{"formula": "non-crystalline Ga2O3", "case": "Ga atom (neighbours O at 1.89, 1.92, 2.09 and 2.09 Å; nearest metal Ga at 3.05 Å; 1.76 Å from the defect) with the most spin in its sphere at an O vacancy with one H 2.5 Å away (charge 0; as H on metal; the missing O was bonded to 3 Ga; the metals nearest to the vacant site are Ga at 1.8 Å, Ga at 1.8 Å, Ga at 2.5 Å, Ga at 3.1 Å and Ga at 3.4 Å)", "xc": "r2SCAN", "remark": "not checked against measurements; a learned potential made the glass; this method's Ga and In couplings were 30 to 70% too small in two measured radicals; the isotropic part lacks core polarization; this form is never the stable one in HSE06", "a_iso for ⁶⁹Ga [MHz]": 2699, "⁶⁹Ga hyperfine tensor eigenvalue closest to zero [MHz]": 2638, "principal ⁶⁹Ga hyperfine coupling constant of intermediate magnitude [MHz]": 2641, "largest-magnitude principal value of the ⁶⁹Ga hyperfine tensor [MHz]": 2818}